formula; system; method; quadrupole coupling constant e²qQ/h of ⁷⁵As [MHz]; spin density integrated over the atom's Voronoi cell [electrons]
zinc-blende gallium(III) arsenide; tantalum interstitial, charge +1, spin 1, about C3v symmetry, nucleus: As with 4 Ga at 2.47 to 2.55 Å and 1 Ta at 2.83 Å, 2.83 Å from the atom with the most spin, mean of 3 alike; r2SCAN on HSE06 geometries; 17.2; 0.097